First-principles data

When gaseous Rh(allyl)(CO)⁺ (doublet, cation of: (allyl)(carbonyl)rhodium) is calculated with ωB97X-D3(BJ), the Hirshfeld charge on Rh is 0.58 e, the Hirshfeld charge of the allyl group is 0.29 e, the net Hirshfeld charge on coordinated CO is 0.14 e, the net Hirshfeld spin population at the Rh site is 1.00, the Hirshfeld spin population on the allyl ligand is -0.01 and the sum of Hirshfeld spin populations on C and O of the carbonyl ligand is 0.01.
When gaseous Rh(CO)4⁻ (singlet, anion of: tetracarbonylrhodium) is calculated with ωB97X-D3(BJ), the Hirshfeld charge on Rh is 0.04 e and the sum of the C and O Hirshfeld charges in each carbonyl ligand is -0.26 e.
We ran ωB97X-D3(BJ) on gaseous RhF2(NH2) (name: amidodifluororhodium) (remark: a ground state's spin is unsure) and found that its Hirshfeld charge on Rh is 0.61 e, its charge on each fluorine atom by Hirshfeld partitioning is -0.35 e, its q_Hirshfeld(NH2 ligand) is 0.09 e, its net Hirshfeld spin population at the Rh site is 1.31, its spin population (Hirshfeld) of each fluorine atom is 0.10 and its Hirshfeld spin density on the amido ligand is 0.50.
When gaseous RhCp(CO)(NCMe)⁺ (doublet, cation of: (acetonitrile)(carbonyl)(cyclopentadienyl)rhodium) is calculated with ωB97X-D3(BJ), the Hirshfeld charge on Rh is 0.39 e, the total Hirshfeld charge of the cyclopentadienyl group is 0.26 e, the net Hirshfeld charge on coordinated CO is 0.09 e, the Hirshfeld charge on the acetonitrile ligand is 0.26 e, the net Hirshfeld spin population at the Rh site is 0.60 and the Hirshfeld spin population on the Cp ligand is 0.30.